Compound, System, Functional, Shortest bond of Er (at its best place at the wall) [Å], Bader charge of Er (at its best place at the wall) [e], Shortest bond of Er (in its preferred domain) [Å], Bader charge of Er (in its preferred domain) [e]
Er in place of Li at the 180° domain wall on (11-20) in R3c LiNbO3, "the Y wall, charge +2, defect at (0.25, 0.25, 0.25) of the non-polar parent's rhombohedral cell, one defect per 82 Å² of wall", r2SCAN+rVV10, 2.13, 2.18, 2.14, 2.18